DFT results

r2SCAN+rVV10 gives a substrate-free Hf0.5Zr0.5O2 film 6 cation layers thick, cut parallel to the (101) plane of the tetragonal P42/nmc crystal (indexed on a 3.6 × 3.6 × 5.2 Å cell, Hf and Zr in alternate planes, with 2 H2O taken up on each face, doped with 1 La for Hf and 1 interstitial H per 45 Å² cell, dopants in the outermost cation layer at the face with the higher vacuum level before doping) (remark: this method missed its lab check) an energy of segregation from the slab's innermost layers (negative when energetically favourable) of -1.803 eV per La.
PBEsol on r2SCAN+rVV10 geometries predicts that a substrate-free ZrO2 film 6 cation layers thick, cut parallel to the (101) plane of the tetragonal P42/nmc crystal (indexed on a 3.6 × 3.6 × 5.2 Å cell, bare, doped with 1 La for Zr and 1 F for O per 45 Å² cell, dopants in the second cation layer) (remark: the same calculation in r2SCAN+rVV10 missed its lab check) has an energy of segregation from the slab's innermost layers (negative when energetically favourable) of -0.408 eV per La.